PtNi$_{3}$Se$_{6}$ (platinum nickel selenide) (#146) was studied in DFT (r2SCAN), where its formation energy equals -0.30 eV per atom.